Compound; Symmetry; System; Functional; Volume per atom [Å^3/atom]
Pb2La2ZnW2O12; R-3; -; CHGNet 0.3.0 (machine-learned potential); 13.8
triclinic AgAu3Hg4S4; P-1, No. 2; biaxially strained by -1.5% in the (100) plane; PBEsol; 23.3
CdSn3O4; I4mm; -; rVV10; 18.0
tetragonal Ni6AlTe2; I4mm, No. 107; +3% [001] uniaxial strain; PBEsol; 14.1